Calculated properties

the loss of one F atom from adsorbed IrF6 to the Ir(211) surface, leaving IrF5* and F*, at a CH3 precoverage of 6.4 per nm² (slab cell with a surface area of 1.09 nm²) was studied in rev-vdW-DF2 (remark: this method missed its lab check on clean surfaces' barriers), where its activation barrier relative to the adsorbed reactant equals 0.30 eV and its ETS − E(gas-phase reactant) equals -2.13 eV.